{"formula": "SrPt2ZnGe", "sg": "I-4m2", "case": "(100) surface, 6.5 Å film", "xc": "PBEsol", "surface formation energy [J m⁻²]": 1.05}
{"formula": "orthorhombic Sr2Co3O5", "sg": "Immm, no. 71", "xc": "r2SCAN", "total magnetic moment per atom [μB/atom]": 0.77}
{"formula": "orthorhombic FeCo3Ge", "sg": "Cmcm, no. 63", "case": "(010) slab, slab thickness = 14.1 Å", "xc": "HSE03", "remark": "doubtful", "E_vac − EF [eV]": 4.03}
{"formula": "tetragonal Mg4RhCu3", "sg": "P4/mmm, no. 123", "case": "Fe_Rh, substituted fraction x = 1/4", "xc": "LDA", "density of electronic states g(E) within roughly 0.4 eV on either side of the Fermi level [states/eV per atom]": 0.450, "spin polarization around the Fermi energy [%]": -15.38, "total spin magnetic moment of the cell [Bohr magnetons]": 2.28, "largest on-site spin moment [Bohr magnetons]": 2.243}
{"formula": "Hf2SnSe6", "case": "neutral Se_Sn in a sheet, supercell of 36 atoms", "xc": "r2SCAN", "ionization potential (IP) [eV]": 6.26}
{"formula": "monoclinic TlCdFBr2", "sg": "P2_1/m, no. 11", "xc": "r2SCAN+rVV10", "volume [Å³ per atom]": 26.9}
{"formula": "orthorhombic La2Pd4Ga3Si", "sg": "C222, no. 21", "case": "neutral V_Pd (site 3 of 3), 30-atom supercell, referenced to the pure elements", "xc": "rev-vdW-DF2", "remark": "doubtful: it includes the strain energy of another functional's geometry", "formation enthalpy [eV]": 1.77}
{"formula": "tetragonal Rb5AgO2Te", "sg": "P4/mmm, no. 123", "xc": "DD-PBE0", "calculated widest band gap in the vicinity of the Fermi level [eV]": 3.598, "calculated energy gap between occupied and unoccupied states [eV]": 3.598}
{"formula": "tetragonal TiNi4P2", "sg": "P4_2/mnm, no. 136", "case": "(001) slab, slab thickness = 5.3 Å", "xc": "HISS", "calculated band gap [eV]": 0.00}
{"formula": "Cd7HgS7Se", "sg": "R3m", "case": "neutral Se-on-S antisite (site 6 of 7), 48-atom cell", "xc": "r2SCAN", "average displacement of first-nearest-neighbor atoms away from the defect site [Å]": 0.085, "maximum change in position of a host atom [Å]": 0.092}
{"formula": "La4AsTe3", "sg": "I4/mmm", "case": "Cl substituting for Te (site 1 of 2), 16.7% Cl", "xc": "r2SCAN", "density of electronic states g(E) within roughly 0.4 eV on either side of the Fermi level [states/eV per atom]": 0.611}
{"formula": "hexagonal Zr2Cr3Si", "sg": "P6_3/mmc, no. 194", "case": "neutral V_Zr, supercell of 36 atoms", "xc": "r2SCAN", "average displacement of first-nearest-neighbor atoms away from the defect site [Å]": -0.015, "maximum change in position of a host atom [Å]": 0.296}
{"formula": "4Hb-TaSe2", "case": "Sn_Se (site 2 of 2), substituted fraction x = 1/24", "xc": "r2SCAN+D3(BJ)", "cell length a [Å]": 3.446, "c [Å]": 25.27, "mean dopant–neighbour distance over the 3 closest atoms [Å]": 3.041, "volume change per atom [%]": -0.982}
{"formula": "tetragonal Cs2CuMnCl6", "sg": "I4/mmm, no. 139", "case": "(100) slab, slab thickness = 3.6 Å", "xc": "PBEsol", "total magnetic moment per atom [μB/atom]": 0.40}
{"formula": "rhombohedral CdAlSbSe", "sg": "R3m, no. 160", "xc": "HSE06", "calculated widest band gap in the vicinity of the Fermi level [eV]": 1.251, "calculated energy gap between occupied and unoccupied states [eV]": 1.251}
{"formula": "hexagonal Hf4AuSnN2", "sg": "P-6m2, no. 187", "case": "neutral Hf_Au, supercell of 32 atoms", "xc": "PBEsol", "density of electronic states g(E) within roughly 0.4 eV on either side of the Fermi level [states/eV per atom]": 0.442}